We ran r2SCAN, harmonic on OsSbS in P21/c (element: Sb) and found that its one-dimensional root-mean-square displacement of antimony at 298 K from r2SCAN is 0.057 Å.
When HfTcSb in Pnma (element: Sb) is calculated with r2SCAN, harmonic, the one-dimensional root-mean-square displacement of antimony at 298 K from r2SCAN is 0.073 Å.
We ran r2SCAN, harmonic on RuRhSb2 in P21/m (element: Sb) and found that its one-dimensional root-mean-square displacement of antimony at 298 K from r2SCAN is 0.065 Å.